Computed values

crystal & system & theory & remark & result \\
\hline
N3≡Si• + SH near the polar-face Si$_{3}$N$_{4}$/GaN interface & 1.0 Å into the amorphous Si3N4 from interface 2, the N face, (000-1), of GaN against Si3N4 & HSE06 & one site in one model; the glass itself may hold the carrier; a lower structure may be missing; the passivant also bonds to other atoms; the passivant doesn't stay bonded at the defect; the defect moves or rebonds away from this site; this method missed its lab check & (+4/+2) charge transition level above the VBM of GaN 0.97 eV \\
(V_O + H) near the interface of GaN(0001) with overlying Al$_{2}$O$_{3}$ & 1.1 Å into the amorphous Al2O3 from interface 1, the Ga face, (0001), of GaN against Al2O3 & HISS & one site in one model; the passivant doesn't stay bonded at the defect; includes a wider rearrangement of the stack; the same calculation in HSE06 missed its lab check & (+3/+1) charge transition level above the VBM of GaN 1.72 eV \\